Calculated properties

* hexagonal CsZnP (space group P63/mmc, No. 194): MACE-MPA-0 (machine-learned potential) Voigt–Reuss–Hill shear modulus 24.14 GPa, isotropic Young's modulus in the Voigt–Reuss–Hill (VRH) scheme 58.29 GPa, C11 92.40 GPa, C12 33.46 GPa, C13 9.91 GPa, C33 40.86 GPa
* YCuSnS3 (space group P21/m): SevenNet-l3i5 (machine-learned potential) K0 39 GPa
* tetragonal LaPt5Al2 (space group I4/mmm, No. 139): DFT-PBEsol computed band gap 0.00 eV
* tetragonal Fe6ZnGe (space group P4/mmm, No. 123): DFT-r2SCAN lattice parameter a 3.641 Å, lattice parameter c 7.252 Å, mass density 8.172 g/cm³, nearest-neighbor distance averaged over all atoms 2.567 Å, distance from germanium to the closest atom in its first coordination shell 2.574 Å, longest Ge–neighbour distance in the first coordination sphere 2.574 Å
* rhombohedral ScSbFe2O6 (space group R3, No. 146): DFT-r2SCAN (remark: not the ground state) net spin moment 0.80 μ_B/atom
* hexagonal Hf3In3Al2 (space group P-62m, No. 189): DFT-PBEsol C33 167.7 GPa, C44 94.95 GPa, Poisson's ratio (Voigt–Reuss–Hill average) 0.255, polycrystalline P-wave velocity 4.314 km/s, isotropic aggregate VS 2.474 km/s, θD from the mean sound velocity 301.1 K
* tetragonal Ba3TiSe5 (space group I4/mcm, No. 140): MACE-MPA-0+D3(BJ) (machine-learned potential) Voigt–Reuss–Hill shear modulus 21.00 GPa, isotropic Young's modulus in the Voigt–Reuss–Hill (VRH) scheme 53.02 GPa, C11 55.32 GPa, C12 22.85 GPa, C13 30.03 GPa, C33 60.09 GPa
* tetragonal MoB, [110], [001] shear strain component = +1.5%: DFT-PBEsol density of states within about 0.2 eV of the Fermi energy 0.334 states/eV per atom, E_strain 1.624 meV atom⁻¹, tangential stress 3.409 GPa